DFT results

crystal; symmetry; functional; result
HgPuRuO6; C2/c; r²SCAN+U; "EFG V_zz (Ru) -2.19 ×10²¹ V/m²; electric field gradient asymmetry η at the ruthenium nucleus 0.28; magnitude of the Ru quadrupole coupling constant 24.4 MHz; highest Ru NQR frequency 7.20 MHz"
Y3Mg2Pd2; Cmmm; r2SCAN meta-GGA; "EFG V_zz (Mg) -0.96 ×10²¹ V/m²; electric field gradient asymmetry η at the magnesium nucleus 0.30; magnitude of the Mg quadrupole coupling constant 4.60 MHz; highest Mg NQR frequency 1.36 MHz; EFG V_zz (Pd) 9.46 ×10²¹ V/m²; electric field gradient asymmetry η at the palladium nucleus 0.91"
WAlSi; I4mm; r2SCAN meta-GGA; "EFG V_zz (Si) 0.80 ×10²¹ V/m²; electric field gradient asymmetry η at the silicon nucleus 0.00"
Nd3SbO7; Cmcm; r2SCAN meta-GGA; "EFG V_zz (Sb) 11.4 ×10²¹ V/m²; electric field gradient asymmetry η at the antimony nucleus 0.13; magnitude of the Sb quadrupole coupling constant 150 MHz; highest Sb NQR frequency 44.8 MHz"